According to vdW-DF, the (100) surface of YCuAs2 (space group P4/nmm) (3.9 Å film) has a D(E) averaged from about 0.2 eV below to about 0.2 eV above E$_{F}$ of 0.248 states/eV per atom.
According to DFT (PBE), a (11$\bar{2}$0) slab of InBP$_{2}$ (space group P3m1) (5.4 Å slab) has a D(E) averaged from about 0.2 eV below to about 0.2 eV above E$_{F}$ of 0.305 states/eV per atom.
According to r2SCAN meta-GGA, a (001) slab of α-ZrSi (5.3 Å slab) has a D(E) averaged from about 0.2 eV below to about 0.2 eV above E$_{F}$ of 0.917 states/eV per atom.
At the DFT (PBEsol) level, a (11$\bar{2}$0) slab of SnInAg (space group P3m1) (8.5 Å slab) shows a D(E) averaged from about 0.2 eV below to about 0.2 eV above E$_{F}$ of 0.520 states/eV per atom.
According to WC, PtIrSi$_{2}$ (space group P2$_{1}$/m) has a D(E) averaged from about 0.2 eV below to about 0.2 eV above E$_{F}$ of 0.132 states/eV per atom.
According to DFT (PBEsol), the (11-20) surface of Cd2NF (space group R-3m) (3.5 Å film) has a D(E) averaged from about 0.2 eV below to about 0.2 eV above E$_{F}$ of 0.351 states/eV per atom.
At the optB88-vdW level, the (010) surface of VWSi4 (space group Cmmm) (15.6 Å film) shows a D(E) averaged from about 0.2 eV below to about 0.2 eV above E$_{F}$ of 0.518 states/eV per atom.
According to DFT (PBE), the (100) surface of TiCuAl2 (space group Imm2) (5.5 Å film) has a D(E) averaged from about 0.2 eV below to about 0.2 eV above E$_{F}$ of 1.135 states/eV per atom.
At the DFT (PBEsol) level, a (111) slab of beta-Pd$_{3}$Mg (6.8 Å slab) shows a D(E) averaged from about 0.2 eV below to about 0.2 eV above E$_{F}$ of 1.121 states/eV per atom.
At the DFT (PBEsol) level, the (101) surface of RuCuAl4 (space group P4/mmm) (10.0 Å film) (remark: doubtful) shows a D(E) averaged from about 0.2 eV below to about 0.2 eV above E$_{F}$ of 0.476 states/eV per atom.
At the optB88-vdW level, Ru$_{2}$NbTi (space group Fm$\bar{3}$m) (remark: doubtful) shows a D(E) averaged from about 0.2 eV below to about 0.2 eV above E$_{F}$ of 0.857 states/eV per atom.
At the DFT (PBE) level, Ag$_{2}$LiGe (space group Fm$\bar{3}$m) shows a D(E) averaged from about 0.2 eV below to about 0.2 eV above E$_{F}$ of 0.254 states/eV per atom and a mean magnitude of the group velocity on the Fermi surface of 9.873 10⁵ m/s.
According to DFT (PBEsol), a (0001) slab of Mo$_{2}$As$_{2}$O (space group R$\bar{3}$m) (18.9 Å slab) has a D(E) averaged from about 0.2 eV below to about 0.2 eV above E$_{F}$ of 0.831 states/eV per atom.
At the DFT (PBEsol) level, a (11$\bar{2}$0) slab of O3-MoLiO$_{2}$ (6.9 Å slab) (remark: doubtful) shows a D(E) averaged from about 0.2 eV below to about 0.2 eV above E$_{F}$ of 0.165 states/eV per atom.
According to r2SCAN meta-GGA, a slab model of the (001) surface of NbC (~11 Å thick, outermost Nb replaced by Ti) has a D(E) averaged from about 0.2 eV below to about 0.2 eV above E$_{F}$ of 0.386 states/eV per atom.
At the DFT (PBE) level, Ag$_{2}$Li (space group P2/m) shows a D(E) averaged from about 0.2 eV below to about 0.2 eV above E$_{F}$ of 0.249 states/eV per atom.